r2SCAN+rVV10 run on CoSrN (P42/mmc) finished: net magnetic moment μ = 0.00 μB per atom
r2SCAN+rVV10 run on Zn2CaAs2 (P-3m1) finished: density ρ = 5.19 g/cm^3, E_compound − E_competing phases = -95 meV/atom, E_coh = 3.14 eV per atom [expt.: density = 5.06 g/cm³ (CaAl2Si2 type, X-ray density, X-ray diffraction)]